Calculated properties

Q: What does HISS give for an O vacancy binding two H atoms in amorphous In-Ga-Zn-O (In:Ga:Zn = 1:2:1) (mean over sites, Fermi level at the conduction band minimum, against ½O₂ and ½H₂) (remark: a learned potential made the glass; not checked against measurements)?
A: The formation energy in charge state +2 is 3.63 eV and the formation energy in charge state 0 is 3.97 eV.

Task: estimate the PBEsol ΔSCF on HSE06 geometries result for a Si atom (bonded to 1 O at 1.67 Å and 3 Si at 2.33 to 2.42 Å; 1.0 Å into the Si from the interface) in a stack of SiO₂-on-silicon system with (111) substrate orientation (remark: atoms' shifts narrowly missed their lab check; one small model of the interface; the frozen core made Si's shifts 12% too large in test molecules).
Answer: EB − ⟨EB⟩ for Si 2p (average taken inside the Si layer) 0.83 eV, Si 2p binding energy shift without final-state screening, measured from the average line inside the silicon 0.54 eV and final-state contribution to the Si 2p core-level shift relative to the mean line inside the silicon 0.29 eV

Q: What does CCSD(T)//ωB97X-D3(BJ) give for CHBr₂⁻ formation by electron attachment to gas-phase CH₂Br₂ with loss of a neutral hydrogen atom (remark: not checked against measurements)?
A: The Eth (thermochemical, 0 K) is 2.39 eV.

Task: estimate the r2SCAN on HSE06 geometries result for Cr on Hf's site in monoclinic HfO2 (P21/c) (charge 0, spin 1, about C1 symmetry, nucleus: O with 1 Cr at 1.80 Å and 2 Hf at 2.14 to 2.18 Å, 1.8 Å from the atom with the most spin) (remark: in a test radical the isotropic part was over 25% off the all-electron value).
Answer: ¹⁷O A_iso 4.87 MHz and anisotropic ¹⁷O hyperfine coupling constant b (A∥ = a + 2b) -6.27 MHz

Q: What does HSE06 on r2SCAN geometries give for La-substituted ZnO (P63mc, Zn-site dopant fraction 2.78%, dopant concentration 1.2×10²¹ cm⁻³) (regularly spaced neutral dopants, constrained to the pristine r2SCAN cell, no SO coupling) (remark: this method missed its lab check)?
A: The Drude effective mass in the c direction of the dopant-free host with the same number of electrons in rigid bands is 0.435 mₑ and the in-plane (⊥ c) electron optical mass for the rigid-band host at equal carrier concentration is 0.453 mₑ.

Task: estimate the PBE0-D3(BJ)//ωB97X-D3(BJ) result for gaseous PtI3 (name: platinum triiodide) (remark: not checked against measurements).
Answer: IP_vert 8.44 eV and adiabatic electron affinity Eea 3.76 eV

Q: What does optB88-vdW//rev-vdW-DF2 give for the reaction AlCpCl* → Al(Cp)* + Cl* on Al/Rh-terminated RhAl(110) (remark: the same calculation in rev-vdW-DF2 missed its lab check)?
A: The forward barrier Ea,fwd, referenced to the adsorbed reactant is 0.47 eV.

Task: estimate the DFT (PBEsol) result for a superlattice of alternating (111) layers of perovskite SrTiO₃ and SrSnO₃ (C2/m symmetry, alternating blocks of 3 and 1 cation planes, mechanically free) (remark: not checked against measurements; its symmetry isn't settled).
Answer: computed Eg 2.46 eV

Task: estimate the RPBE on rescaled r2SCAN geometries result for a pair of nitrogen interstitials in cubic Al (Fm3̄m, No. 225) (supercell, N_sites = 108) (remark: not checked against measurements; takes r2SCAN's k-mesh correction, which is too large for this functional; the interaction reaches far, so further shells and periodic images may matter; only an order of magnitude, with no vibrational entropy).
Answer: log₁₀ K_pair at 100 °C (dilute-limit equilibrium ratio of pair concentration to the product of isolated-solute concentrations, all per host atom) 4.7 and log₁₀ K_pair at 400 °C (dilute-limit equilibrium ratio of pair concentration to the product of isolated-solute concentrations, all per host atom) 2.8

Q: What does r2SCAN+rVV10 give for a polar Pca2_1 HfO₂(001) slab between the Ti faces of two TiN(111) electrodes shorted together (t = 8 cation layers, B1 TiN strain-matched to the film, abrupt monodomain model, P = 0 for cubic fluorite, P pointing from the first layer to the last) (remark: not checked against measurements)?
A: The average cation charge from Bader analysis in cation layer 1 is 2.18 e, the average cation charge from Bader analysis in cation layer 2 is 2.65 e, the average cation charge from Bader analysis in cation layer 3 is 2.65 e, the average cation charge from Bader analysis in cation layer 4 is 2.66 e, the average cation charge from Bader analysis in cation layer 5 is 2.66 e and the average cation charge from Bader analysis in cation layer 6 is 2.65 e.

Task: estimate the r2SCAN+rVV10 result for (001)-oriented polar orthorhombic Hf₀.₅Zr₀.₅O₂ (space group Pca2_1) between short-circuited (110)-oriented tungsten electrodes (8 cation planes thick, ordered alloy, bcc W strained to fit the film, abrupt single-domain model, polarization counted from cubic fluorite, with Ti in place of all the outermost cations at its top interface, polarized toward the top interface, planes counted from the interface that the polarization points away from) (remark: not checked against measurements).
Answer: PDOS of cation plane 7 at the Fermi level 0.010 per eV per cation and PDOS of cation plane 8 at the Fermi level 0.35 per eV per cation

Task: estimate the transition-state theory on rev-vdW-DF2//r2SCAN+rVV10 result for Mo(C6H6)2 adsorbed on a full inhibitor layer of aniline (bound by aniline → C6H6N* + ½ H2; 2.6 per nm²) on pristine Mo(110) (cell footprint 1.54 nm²) (remark: not checked against measurements; a structure isn't fully relaxed; with estimated vibrations).
Answer: Arrhenius E_des for intact molecular desorption at 250 °C 0.43 eV, log10 of the first-order rate constant for molecular desorption in s⁻¹ at 150 °C 11.3, log10 of the first-order rate constant for molecular desorption in s⁻¹ at 250 °C 12.3 and log10 of the first-order rate constant for molecular desorption in s⁻¹ at 350 °C 12.9

Task: estimate the PBE0-D3(BJ)//ωB97X-D3(BJ) result for the gas-phase dissociation Mg(thd)2 → Mg(thd) + thd (thd: 2,2,6,6-tetramethyl-3,5-heptanedionato) (remark: not checked against measurements).
Answer: bond dissociation energy (BDE) at 0 K 5.36 eV

Q: What does DFT (r2SCAN) give for N on O's site in amorphous In-Ga oxide (In:Ga = 3:1) (at an O site originally bonded to Ga at 1.97 Å, In at 2.12 Å, In at 2.19 Å, In at 2.32 Å) (remark: a learned potential made the glass; not checked against measurements, and a related check on crystals missed; a single hole may be bound too weakly; one site in one model)?
A: The effective Hubbard correlation energy U of the defect is 0.34 eV.

Q: What does r2SCAN+rVV10//rev-vdW-DF2 give for the bond scission of adsorbed CNH that gives CN* and H* on ruthenium (101̄1) (remark: not checked against measurements)?
A: The reaction energy with each species adsorbed separately is -0.38 eV.

Task: estimate the r2SCAN+rVV10//rev-vdW-DF2 result for MoO(OH)* → MoO₂* + H* on the Si-terminated (101̄1) surface of hexagonal MoSi₂ (remark: the same calculation in rev-vdW-DF2 missed its lab check).
Answer: forward barrier Ea,fwd, referenced to the adsorbed reactant 0.69 eV